Computed values

DFT (LDA) gives Mo2S3Se (P-6m2) (P-6m2 order with 20% unlike pairs) (remark: doubtful: it includes the strain energy of another functional's geometry) a ΔE relative to the P3m1 configuration of 0.792 meV per atom.
DFT (r2SCAN) predicts that ScAlN2 (Cm) (remark: doubtful: it includes the strain energy of another functional's geometry) has a ΔE relative to the P3m1 configuration of -25.86 meV per atom.
DFT (LDA) gives In2AsSb (Pmn21) (remark: doubtful: it includes the strain energy of another functional's geometry) a ΔE relative to the P3m1 configuration of -7.358 meV per atom.
DFT-PBE gives TiW3Al2C2 (P-6m2) (remark: doubtful: it includes the strain energy of another functional's geometry) a ΔE relative to the P3m1 configuration of 16.93 meV per atom.